a Si dangling bond (backed by three C) with added Br near the interface of nitrided SiO2 on the polar faces of 4H-SiC, 0.7 Å into the 4H-SiC from interface 1, the Si face, (0001), of 4H-SiC against nitrided SiO2 by HISS (remark: one site in one model; the site was built around H, so may be tight; a lower structure may be missing; its depth differs with its charge; not checked against measurements) -> defect passivation energy (products minus reactants) for a molecular Br2 reservoir, with E_F midway between the VBM and CBM of 4H-SiC -2.25 eV, ΔE_pass for HBr → 1/2 H2 passivation (exothermic < 0), E_F at midgap of 4H-SiC -1.69 eV